{"compound": "KBa2AsBr2", "space_group": "Amm2", "system": "Ca dopant on a Ba site (Ca_{Ba}), 1 of 8 replaced", "method": "GGA-PBE", "substitution energy [eV]": 0.38}
{"compound": "Al2B3N5", "space_group": "C2", "method": "GGA-PBE", "calculated smallest direct gap [eV]": 3.826}
{"compound": "FeCo3", "space_group": "P2/m", "method": "GGA-PBEsol", "lattice constant a [Å]": 4.251, "lattice constant b [Å]": 2.473, "lattice constant c [Å]": 8.204, "density [g/cm³]": 9.116, "mean distance to the nearest neighbour [Å]": 2.439, "β of the conventional cell [°]": 100.7}
{"compound": "Hf2N2O(101) surface", "space_group": "I4/mmm", "system": "11.2 Å slab", "method": "r²SCAN", "ionization potential [eV]": 5.19}
{"compound": "SnCuO2", "space_group": "P4mm", "method": "r2SCAN+D3(BJ)", "density of states within about 0.2 eV of the Fermi level [states/eV per atom]": 0.240, "mean Fermi velocity [10⁵ m/s]": 5.087}
{"compound": "MgZn5O6", "space_group": "P31m", "system": "F dopant on an O site (F_{O}) (site 2 of 3), 1 of 18 replaced", "method": "RPBE", "calculated widest gap near the Fermi level [eV]": 1.225, "calculated gap between filled and empty levels [eV]": 0.000}
{"compound": "HfCoIrSi2", "space_group": "Cmme", "system": "(110) surface, 4.8 Å film", "method": "GGA-PBEsol", "surface energy [J/m²]": 2.19}
{"compound": "Cu3Ni(111) surface", "space_group": "Pm-3m", "system": "8.2 Å slab", "method": "MEAM (force field)", "surface energy [J/m²]": 1.24}
{"compound": "ordered GaP0.5As0.5", "space_group": "R3m", "system": "C dopant on an As site (C_{As}) (site 1 of 2), 1 of 8 replaced", "method": "GGA-PBE", "remark": "doubtful: it includes the strain energy of another functional's geometry", "substitution energy [eV]": 2.65}
{"compound": "Rb3CuO2", "space_group": "P2_1/c", "system": "neutral H interstitial (H_{i}), supercell size: 24 atoms", "method": "LDA", "calculated widest gap near the Fermi level [eV]": 1.260, "calculated gap between filled and empty levels [eV]": 0.000}
{"compound": "HfZrSe4", "space_group": "R-3m", "method": "GGA-PBEsol", "density of states within about 0.4 eV of the Fermi level [states/eV per atom]": 0.362}
{"compound": "NbVAs4", "space_group": "Cm", "system": "(010) surface, 8.4 Å film", "method": "GGA-PBE", "mean distance to the nearest neighbour [Å]": 2.529, "distance between the film's outermost nuclei [Å]": 6.918, "shortest distance between two atoms [Å]": 2.413}
{"compound": "SnGe2SeTe2", "space_group": "P3m1", "system": "As dopant on a Se site (As_{Se}), 1 of 4 replaced", "method": "PET-OMAD-S (machine-learned potential)", "substitution energy [eV]": 0.73}
{"compound": "ordered Zr0.75Ti0.25N", "space_group": "P4/mmm", "system": "C dopant on a N site (C_{N}) (next to 1 Ti and 5 Zr), 1 of 16 replaced", "method": "r²SCAN", "substitution energy [eV]": 1.57}
{"compound": "Sc2InN3", "space_group": "I4/mmm", "system": "neutral vacant Sc site (Va_{Sc}), 30-atom supercell, elemental reference states", "method": "PET-OMat-S (machine-learned potential)", "formation energy [eV]": 8.57}
{"compound": "Cd4Se3S", "space_group": "P-43m", "method": "r²SCAN", "calculated band gap [eV]": 1.11}